Simulation summary

When Pd on Si's site in 4H-SiC (P63mc) (4H polytype, charge 0, spin 1, on the hexagonal site of Si, about Cs symmetry, nucleus: Si with 4 C at 1.85 to 1.90 Å, 3.11 Å from the atom with the most spin, mean of 2 alike) is calculated with r2SCAN on HSE06 geometries (remark: the ground state is unsure; the isotropic part lacks core polarization), the A_iso(²⁹Si) is 8.11 MHz and the axial spin-dipolar term b of the ²⁹Si A-tensor (A∥ = a_iso + 2b) is -0.14 MHz.